First-principles data

| crystal | space group | system | theory | remark | equilibrium activation energy of diffusion by Zr vacancies, from its most stable site (Zr-rich) [eV] | equilibrium activation energy of diffusion by Zr vacancies, from its most stable site (C-rich) [eV] |
|---|---|---|---|---|---|---|
| ZrC | Fm-3m | dissolved In, rich limits set by the pure elements or spontaneous vacancies, ignoring other compounds | r²SCAN | this method missed its lab check; this route is in doubt | 10.31 | 8.79 |